Simulation summary

Calculations on PuTl₂NaI₆ (space group R3) with r2SCAN+rVV10 shifted to the HSE06 gap yield an energy at which direct absorption first reaches 1 per micrometre of 3.02 eV, a computed absorption onset energy minus bandgap of 0.28 eV, an energy at which direct absorption first reaches 10 per micrometre of 4.95 eV, a direct contribution to the absorption coefficient at 589 nm of 0.00 per μm and a theoretical maximum power conversion efficiency of a 0.5 μm thick solar cell from direct absorption of 2.5 %.
Calculations on MnCaLi₂Cl₆ (space group R3) with r2SCAN+U shifted to the HSE06 gap yield an energy at which direct absorption first reaches 1 per micrometre of 6.39 eV, a computed absorption onset energy minus bandgap of 0.58 eV, an energy at which direct absorption first reaches 10 per micrometre of 6.49 eV, a direct contribution to the absorption coefficient at 589 nm of 0.00 per μm and a theoretical maximum power conversion efficiency of a 0.5 μm thick solar cell from direct absorption of 0.0 %.
With r2SCAN+U shifted to the HSE06 gap, we obtain for knebelite (FeMnSiO₄) an energy at which direct absorption first reaches 1 per micrometre of 4.08 eV, a computed absorption onset energy minus bandgap of 1.05 eV, an energy at which direct absorption first reaches 10 per micrometre of 4.72 eV, a direct contribution to the absorption coefficient at 589 nm of 0.00 per μm and a theoretical maximum power conversion efficiency of a 0.5 μm thick solar cell from direct absorption of 0.3 %.
With r2SCAN shifted to the HSE06 gap, we obtain for Cu₃LiBr₄ (space group I4̄2m) an energy at which direct absorption first reaches 1 per micrometre of 2.84 eV, a computed absorption onset energy minus bandgap of 0.02 eV, an energy at which direct absorption first reaches 10 per micrometre of 4.75 eV, a direct contribution to the absorption coefficient at 589 nm of 0.00 per μm and a theoretical maximum power conversion efficiency of a 0.5 μm thick solar cell from direct absorption of 6.3 %.
With r2SCAN shifted to the HSE06 gap with spin–orbit coupling, we obtain for NbBiRa₂O₆ (space group R3̄) an energy at which direct absorption first reaches 1 per micrometre of 2.93 eV, a computed absorption onset energy minus bandgap of 0.01 eV, an energy at which direct absorption first reaches 10 per micrometre of 3.52 eV, a direct contribution to the absorption coefficient at 589 nm of 0.00 per μm and a theoretical maximum power conversion efficiency of a 0.5 μm thick solar cell from direct absorption of 5.2 %.
With r2SCAN+rVV10 shifted to the HSE06 gap, we obtain for SnFr₆Cl₈ (space group R3̄) an energy at which direct absorption first reaches 1 per micrometre of 4.58 eV, a computed absorption onset energy minus bandgap of 0.05 eV, an energy at which direct absorption first reaches 10 per micrometre of 4.69 eV, a direct contribution to the absorption coefficient at 589 nm of 0.00 per μm and a theoretical maximum power conversion efficiency of a 0.5 μm thick solar cell from direct absorption of 0.0 %.
With r2SCAN shifted to the HSE06 gap with spin–orbit coupling, we obtain for NpSr₂RbO₆ (space group P2₁/c) an energy at which direct absorption first reaches 1 per micrometre of 2.93 eV, a computed absorption onset energy minus bandgap of 0.09 eV, an energy at which direct absorption first reaches 10 per micrometre of 4.59 eV, a direct contribution to the absorption coefficient at 589 nm of 0.00 per μm and a theoretical maximum power conversion efficiency of a 0.5 μm thick solar cell from direct absorption of 4.6 %.
Calculations on C8H5N5 (space group P-1) with r2SCAN+rVV10 shifted to the HSE06 gap yield an energy at which direct absorption first reaches 1 per micrometre of 4.38 eV, a computed absorption onset energy minus bandgap of 0.02 eV, an energy at which direct absorption first reaches 10 per micrometre of 4.41 eV, a direct contribution to the absorption coefficient at 589 nm of 0.00 per μm and a theoretical maximum power conversion efficiency of a 0.5 μm thick solar cell from direct absorption of 0.0 %.
With r2SCAN shifted to the HSE06 gap with spin–orbit coupling, we obtain for BiYO₃ (space group R3c) an energy at which direct absorption first reaches 1 per micrometre of 4.00 eV, a computed absorption onset energy minus bandgap of 0.15 eV, an energy at which direct absorption first reaches 10 per micrometre of 4.10 eV, a direct contribution to the absorption coefficient at 589 nm of 0.00 per μm and a theoretical maximum power conversion efficiency of a 0.5 μm thick solar cell from direct absorption of 0.0 %.
Calculations on La₃O₄Br (space group Cmcm) with r2SCAN shifted to the HSE06 gap yield an energy at which direct absorption first reaches 1 per micrometre of 5.77 eV, a computed absorption onset energy minus bandgap of 0.47 eV, an energy at which direct absorption first reaches 10 per micrometre of 6.19 eV, a direct contribution to the absorption coefficient at 589 nm of 0.00 per μm and a theoretical maximum power conversion efficiency of a 0.5 μm thick solar cell from direct absorption of 0.0 %.
Calculations on CsAl₃Se₈O₂₁ (space group P6̄2c) with r2SCAN shifted to the HSE06 gap yield an energy at which direct absorption first reaches 1 per micrometre of 5.12 eV, a computed absorption onset energy minus bandgap of 0.14 eV, an energy at which direct absorption first reaches 10 per micrometre of 5.24 eV, a direct contribution to the absorption coefficient at 589 nm of 0.00 per μm and a theoretical maximum power conversion efficiency of a 0.5 μm thick solar cell from direct absorption of 0.0 %.
With r2SCAN+U shifted to the HSE06 gap, we obtain for MnMgF₄ (space group Cmmm) an energy at which direct absorption first reaches 1 per micrometre of 6.53 eV, a computed absorption onset energy minus bandgap of 1.42 eV, an energy at which direct absorption first reaches 10 per micrometre of 9.17 eV, a direct contribution to the absorption coefficient at 589 nm of 0.00 per μm and a theoretical maximum power conversion efficiency of a 0.5 μm thick solar cell from direct absorption of 0.0 %.
Calculations on RbNbOBr2Cl2 (space group C2) with r2SCAN+rVV10 shifted to the HSE06 gap yield an energy at which direct absorption first reaches 1 per micrometre of 3.42 eV, a computed absorption onset energy minus bandgap of 0.39 eV, an energy at which direct absorption first reaches 10 per micrometre of 3.53 eV, a direct contribution to the absorption coefficient at 589 nm of 0.00 per μm and a theoretical maximum power conversion efficiency of a 0.5 μm thick solar cell from direct absorption of 1.6 %.
With r2SCAN shifted to the HSE06 gap, we obtain for PmOCl (space group P4/nmm) (remark: 4f levels left out) an energy at which direct absorption first reaches 1 per micrometre of 6.72 eV, a computed absorption onset energy minus bandgap of 0.59 eV, an energy at which direct absorption first reaches 10 per micrometre of 6.97 eV, a direct contribution to the absorption coefficient at 589 nm of 0.00 per μm and a theoretical maximum power conversion efficiency of a 0.5 μm thick solar cell from direct absorption of 0.0 %.
With r2SCAN+U shifted to the HSE06 gap, we obtain for AlFeCa₂O₅ (space group Pnma) an energy at which direct absorption first reaches 1 per micrometre of 4.01 eV, a computed absorption onset energy minus bandgap of 0.39 eV, an energy at which direct absorption first reaches 10 per micrometre of 4.41 eV, a direct contribution to the absorption coefficient at 589 nm of 0.00 per μm and a theoretical maximum power conversion efficiency of a 0.5 μm thick solar cell from direct absorption of 0.0 %.
With r2SCAN+rVV10 shifted to the HSE06 gap, we obtain for ZnHoCsSe₃ (space group Cmcm) (remark: 4f levels left out) an energy at which direct absorption first reaches 1 per micrometre of 3.17 eV, a computed absorption onset energy minus bandgap of 0.15 eV, an energy at which direct absorption first reaches 10 per micrometre of 3.76 eV, a direct contribution to the absorption coefficient at 589 nm of 0.00 per μm and a theoretical maximum power conversion efficiency of a 0.5 μm thick solar cell from direct absorption of 2.7 %.
With r2SCAN shifted to the HSE06 gap, we obtain for Ta₄ZrBa₃O₁₅ (space group P4/mbm) an energy at which direct absorption first reaches 1 per micrometre of 4.47 eV, a computed absorption onset energy minus bandgap of 0.65 eV, an energy at which direct absorption first reaches 10 per micrometre of 5.03 eV, a direct contribution to the absorption coefficient at 589 nm of 0.00 per μm and a theoretical maximum power conversion efficiency of a 0.5 μm thick solar cell from direct absorption of 0.0 %.
Calculations on C₆H₁₄N₈NiO₂ (space group P2₁/c) with r2SCAN+rVV10 shifted to the HSE06 gap yield an energy at which direct absorption first reaches 1 per micrometre of 3.04 eV, a computed absorption onset energy minus bandgap of 0.16 eV, an energy at which direct absorption first reaches 10 per micrometre of 3.14 eV, a direct contribution to the absorption coefficient at 589 nm of 0.00 per μm and a theoretical maximum power conversion efficiency of a 0.5 μm thick solar cell from direct absorption of 3.2 %.
Calculations on CuLi₂KI₄ (space group I4̄2m) with r2SCAN+rVV10 shifted to the HSE06 gap yield an energy at which direct absorption first reaches 1 per micrometre of 4.11 eV, a computed absorption onset energy minus bandgap of 0.04 eV, an energy at which direct absorption first reaches 10 per micrometre of 4.74 eV, a direct contribution to the absorption coefficient at 589 nm of 0.00 per μm and a theoretical maximum power conversion efficiency of a 0.5 μm thick solar cell from direct absorption of 0.0 %.
Calculations on KLuCoO3 (space group Cmcm) with r2SCAN+U shifted to the HSE06 gap yield an energy at which direct absorption first reaches 1 per micrometre of 3.57 eV, a computed absorption onset energy minus bandgap of 0.03 eV, an energy at which direct absorption first reaches 10 per micrometre of 4.70 eV, a direct contribution to the absorption coefficient at 589 nm of 0.00 per μm and a theoretical maximum power conversion efficiency of a 0.5 μm thick solar cell from direct absorption of 0.8 %.
With r2SCAN shifted to the HSE06 gap, we obtain for ZnPt(CN)4 (space group P42/mcm) an energy at which direct absorption first reaches 1 per micrometre of 5.58 eV, a computed absorption onset energy minus bandgap of 0.06 eV, an energy at which direct absorption first reaches 10 per micrometre of 5.60 eV, a direct contribution to the absorption coefficient at 589 nm of 0.00 per μm and a theoretical maximum power conversion efficiency of a 0.5 μm thick solar cell from direct absorption of 0.0 %.
Calculations on CePbRa₂O₆ (space group R3̄) with r2SCAN shifted to the HSE06 gap yield an energy at which direct absorption first reaches 1 per micrometre of 3.76 eV, a computed absorption onset energy minus bandgap of 0.08 eV, an energy at which direct absorption first reaches 10 per micrometre of 4.18 eV, a direct contribution to the absorption coefficient at 589 nm of 0.00 per μm and a theoretical maximum power conversion efficiency of a 0.5 μm thick solar cell from direct absorption of 0.4 %.
Calculations on BiAg₂KF₈ (space group P1̄) with r2SCAN shifted to the HSE06 gap yield an energy at which direct absorption first reaches 1 per micrometre of 2.80 eV, a computed absorption onset energy minus bandgap of 0.10 eV, an energy at which direct absorption first reaches 10 per micrometre of 2.82 eV, a direct contribution to the absorption coefficient at 589 nm of 0.00 per μm and a theoretical maximum power conversion efficiency of a 0.5 μm thick solar cell from direct absorption of 4.9 %.
With r2SCAN shifted to the HSE06 gap, we obtain for Sr2AmSbO6 (space group P21/c) an energy at which direct absorption first reaches 1 per micrometre of 3.08 eV, a computed absorption onset energy minus bandgap of 0.07 eV, an energy at which direct absorption first reaches 10 per micrometre of 3.15 eV, a direct contribution to the absorption coefficient at 589 nm of 0.00 per μm and a theoretical maximum power conversion efficiency of a 0.5 μm thick solar cell from direct absorption of 3.0 %.